Computed values

crystal	system	method	remark	result
bixbyite In2O3 exposing an adsorbate-free (111) plane	surface In atom (bonded to 5 O, and to Cl of the adsorbate; 1.0 Å below the adsorbate-free surface's top heavy atom; one of 2 alike) beside reacted SiMe3Cl (split into C3H9Si (on O) and Cl (on In)), coverage 0.56 per nm²	PBEsol ΔSCF on r2SCAN+rVV10 geometries	its lab check passed, but had no case like this; its calibration, in a metal, may not carry over; other products may be lower	binding energy Eb of the indium 3d5/2 level with respect to the vacuum level of the surface without adsorbates (calibrated to one measured line) 449.49 eV
amorphous SiO2 with a surface OH density of 4.1 nm⁻²	In atom (bonded to 3 C, and to O of the surface) of intact adsorbed InMe3, coverage 0.69 per nm²	HSE06 ΔSCF on r2SCAN+rVV10 geometries	its lab check passed, but had no case like this; one small patch, and a learned potential made the glass; the surface is metastable, as it has a lower form; its calibration, in a metal, may not carry over	binding energy Eb of the indium 3d5/2 level with respect to the vacuum level of the surface without adsorbates (calibrated to one measured line) 449.68 eV
pristine InP (110) facet	surface In atom (bonded to 3 P, and to O of the adsorbate; 0.5 Å below the adsorbate-free surface's top heavy atom; one of 2 alike) beside the adsorbed product of the step MoO2Cl2 → MoO2Cl* + Cl*, coverage 0.68 per nm²	PBEsol ΔSCF on r2SCAN+rVV10 geometries	its lab check passed, but had no case like this; its calibration, in a metal, may not carry over; the product may have lower forms	binding energy Eb of the indium 3d5/2 level with respect to the vacuum level of the surface without adsorbates (calibrated to one measured line) 449.16 eV
amorphous InGaZnO4 with a surface OH density of 6.9 nm⁻²	-	HSE06 ΔSCF on r2SCAN+rVV10 geometries	its lab check passed, but had no case like this; one small patch, and a learned potential made the glass; the surface is metastable, as it has a lower form; its calibration, in a metal, may not carry over	indium 3d5/2 ionisation energy (interior line, approx. 5 Å below the surface, relative to vacuum, calibrated against a single measured line) 449.05 eV; gallium 2p3/2 ionisation energy (interior line, approx. 5 Å below the surface, relative to vacuum, calibrated against a single measured line) 1121.84 eV; zinc 2p3/2 ionisation energy (interior line, approx. 5 Å below the surface, relative to vacuum, calibrated against a single measured line) 1025.97 eV